DFT results

We ran r²SCAN on a B atom occupying a C lattice site neighboring an O atom occupying a C lattice site in 4H-silicon carbide (energetically preferred configuration in each charge state) (remark: its two charges lie on unlike sites or axes; not checked against measurements) and found that its transition level above valence band (0/-1) is 2.21 eV, its pressure coefficient of the transition level's height above the valence band (0/-1) is 9 meV/GPa and its pressure coefficient of the transition level's depth below the conduction band (0/-1) is -7 meV/GPa.
When H on O's site in cubic Sc2O3 in Ia-3 is calculated with r²SCAN with HSE06 band edges (remark: the host's gap may be too narrow; the carriers probably lie mostly on the host's atoms; this method missed its lab check), the transition level above valence band (+1/0) is 4.91 eV, the transition level below conduction band (+1/0) is 0.78 eV, the transition level above valence band (0/-1) is 5.21 eV and the transition level below conduction band (0/-1) is 0.49 eV.
We ran HSE06 on the N interstitial in zinc blende aluminum arsenide in F-43m, cubic (remark: a lower state may be missing; this method missed its lab check) and found that its transition level above valence band (+1/0) is 0.26 eV, its transition level below conduction band (+1/0) is 1.83 eV, its transition level above valence band (0/-1) is 1.21 eV, its transition level below conduction band (0/-1) is 0.88 eV, its transition level above valence band (-1/-3) is 1.70 eV and its transition level below conduction band (-1/-3) is 0.39 eV.
We ran DD-r²SCAN on a Pt atom occupying a Si lattice site in alpha-quartz silicon dioxide (overall spin moment 1 μB when the defect charge is -1, 0 μB when it is -2, metastable arrangement when it is -2) and found that its transition level above valence band (-1/-2) is 7.15 eV and its transition level below conduction band (-1/-2) is 3.43 eV.